| Crystal | Symmetry | System | Method | Result |
|---|---|---|---|---|
| wurtzite-derived N3PZn2 | - | +2.4% strain applied along the [100] axis | HSE06 | mean atomic volume 10.6 Å^3/atom |
| FMg6NSi2 | Fm-3m | (111) biaxial strain, ε = -1.6% | r²SCAN | elastic strain energy 4.046 meV atom⁻¹; mean biaxial stress (tension positive) -2.736 GPa |